orthorhombic La2Se2S (Cmc21) was studied in r2SCAN+rVV10, where its nonpolar reference energy per atom above the polar state equals 108 meV atom⁻¹.

Within r2SCAN, Ca2Sc2Si2O (I4/mmm) (at 300 K) (remark: metallic, and in good metals electrons carry most of the heat; the lattice part leaves out scattering by electrons, so may be too high) is found to have a phonon thermal conductivity of 8.3 W m⁻¹ K⁻¹, an isotopically pure κ_ph of 8.4 W m⁻¹ K⁻¹, a lattice contribution to the thermal conductivity with 100 nm grains of 5.1 W m⁻¹ K⁻¹, a lattice heat diffusivity of 4.6 mm²/s, a heat capacity at constant volume (C_v) of 1.81 MJ/(m³ K) and a heat-capacity-weighted anharmonic linewidth (% of frequency) of 1.3.